First-principles data

2H-tungsten disulphide, tungsten-site iron (Fe_{W}), optimal growth conditions for doping, Fe at -0.44 eV and W at -1.48 eV on a chemical-potential scale where the pure elements are 0 / r²SCAN+rVV10 with HSE06 band edges (remark: not checked against measurements) / formation energy with Fermi level at valence band top (charge +1) 2.21 eV / formation energy with Fermi level at valence band top (charge 0) 2.31 eV / formation energy with Fermi level at valence band top (charge -1) 3.00 eV / formation energy with Fermi level at valence band top (charge -2) 4.36 eV / formation energy with Fermi level at valence band top (charge -3) 5.90 eV / formation energy with Fermi level in mid gap 2.21 eV
gas-phase reaction SiH3I → SiH2I + H / ωB97M(2)//PBE0-D3(BJ) (remark: not checked against measurements) / reaction enthalpy at 298 K 377.7 kJ/mol
CH₃CH₂CH₃ adsorbed on the W(110) surface / rev-vdW-DF2 / C-C bond length within the adsorbate 1.52 Å
theta-copper dialuminide [I4/mcm], aluminum-site magnesium (Mg_{Al}) / DFT-PBEsol (remark: not checked against measurements) / relaxation volume 3.7 Å³ / slope of the formation energy with tensile biaxial strain in the (001) plane -47 meV/% / slope of the formation energy with tensile strain under uniaxial stress along [100] -15 meV/%
HfO₂ on the In-terminated InP(001) surface, In atom (bonded to 2 O at 2.12 to 2.14 Å and 2 P at 2.54 to 2.57 Å; 0.6 Å into the InP from the interface) in a stack / PBEsol ΔSCF on HSE06 geometries (remark: atoms' shifts narrowly missed their lab check; one small model of the interface) / core-level In 3d binding-energy shift (relative to the mean line inside the InP) 0.07 eV / initial-state part of the In 3d shift (relative to the mean line inside the InP) -0.25 eV / final-state (screening) part of the In 3d shift (relative to the mean line inside the InP) 0.32 eV
aqueous conversion of C4H7NO4 (singlet, closed by a hydrogen bond from an acidic OH to another of its oxygens, protonated at amine N and carboxyl O) to C4H7NO4 (singlet, protonated at amine N and carboxyl O), ligand, in any protonation state: L-aspartate / r²SCAN-D4/SMD//B3LYP-D4 with no outer waters (remark: not checked against measurements) / standard Gibbs energy change at 25 °C 11.6 kJ/mol
tetragonal P42/nmc HfO₂ with Be substituting 3.12% of the cation sites and charge-compensating vacancies on 1.56% of the O sites, coherent with the (001) plane of the polar phase at 0% biaxial strain, in its own most stable orientation, one SQS supercell (Hf₃₁BeO₆₃) / r²SCAN+rVV10 (remark: not checked against measurements; the tetragonal cell is distorted, and is tetragonal only on average) / shortest edge of the pseudocubic cell 5.032 Å / middle edge of the pseudocubic cell 5.047 Å / longest edge of the pseudocubic cell 5.232 Å
amorphous mixed oxide of indium, gallium and zinc in the atomic proportions 2:1:1, O atom (bonded to 2 In and 2 Zn; 3.28 Å from the defect) at interstitial H (charge +1; as a hydroxyl; nearest metals In at 2.6 Å, In at 2.8 Å, Ga at 2.8 Å, In at 2.9 Å and Ga at 3.1 Å) / HSE06 on r²SCAN geometries (remark: such values missed their lab check; a learned potential made the glass) / quadrupole coupling C_Q of ¹⁷O -2.48 MHz
M-phase (P21/c) HfO₂ (1̄11) film with 5 layers of metal ions and vacuum on both sides, after adsorption of 6 H₂O per 44 Å² on each of the two surfaces / r²SCAN+rVV10 (remark: not checked against measurements) / change from the bulk in the spacing between cation layers 1 and 2 (counted from the surface, mean of both faces) -0.1 % / change from the bulk in the spacing between cation layers 2 and 3 (counted from the surface, mean of both faces) 0.1 %
gas-phase dissociative ionization e⁻ + MoOCl(OiPr) → MoOCl⁺ + OiPr + 2 e⁻ / B2GP-PLYP-D3(BJ)//ωB97X-D3(BJ) (remark: not checked against measurements) / thermochemical threshold energy at 0 K 12.57 eV
amorphous Si₃N₄ with surface densities of 4.3 NH₂ and 4.3 NH per nm², reaction N-H* + MoCl5 → N-MoCl4* + HCl at a full inhibitor layer of CF3C2H4SH (bound by CF3C2H4SH + NH2* → C3H4SF3* + NH3; 3.4 per nm²), A = 1.16 nm² per cell / r²SCAN+rVV10 (remark: not checked against measurements; its edge-sharing tetrahedra may be unusually reactive; one patch of a glass that a learned potential made; the separated products may be too high; the slab has a lower form) / reaction energy (from the separated reactants to the separated products) 0.18 eV
Ca/Hf co-substituted wurtzite AlN with cation-site fractions of 4.17% Ca and 4.17% Hf, 0 GPa, Al₄₄Ca₂Hf₂N₄₈ quasirandom supercell, single configuration / DFT-PBEsol (remark: the same calculation in r2SCAN+rVV10 missed its lab check) / electromechanical coupling kt² 10.1 %
tetragonal (P42/nmc) HfO2 with Y on 6.25% of the cation sites and F on 3.12% of the anion sites, stress-free, one quasi-random Hf30Y2O62F2 cell / DFT-PBEsol (remark: not checked against measurements; the tetragonal cell is distorted, and is tetragonal only on average; the cell is held, and may deform if free) / mean optical permittivity 5.02
single F atom inserted into amorphous W₂N, in one cell, at the most stable site, with nearby atoms W 2.22, W 2.26, N 2.42, N 2.47, N 2.52, W 2.58 Å away / DFT-r2SCAN (remark: a most stable site has a host atom moved to another place, and a lower one may have been missed; a learned potential made the glass) / Bader charge of F -0.77 e / rough partial volume of F 2.7 Å³ / largest displacement of a host atom (one of N) 2.05 Å
Bi single atom + V_Se(top) + V_Se(bottom), same column, in free-standing 1H-MoSe₂ monolayer / r²SCAN+rVV10 (remark: this method missed its lab check) / binding energy (at its deepest site, against the free atom, positive if bound) 2.58 eV / energy relative to the free atom (at the transition state for passing through) -0.11 eV / energy relative to bulk Bi (at its deepest site) -0.03 eV / energy relative to bulk Bi (at the transition state for passing through) 2.44 eV / energy relative to an adatom on the pristine sheet (at its deepest site) -2.25 eV / energy relative to an adatom on the pristine sheet (at the transition state for passing through) 0.22 eV
HfZrO4 [P-1], interstitial Li, an ordered alloy / DD-RSH-CAM (remark: a lower state may be missing; the carriers may be the host's own; this method missed its lab check) / transition level above valence band (+1/0) 5.89 eV / transition level below conduction band (+1/0) 0.63 eV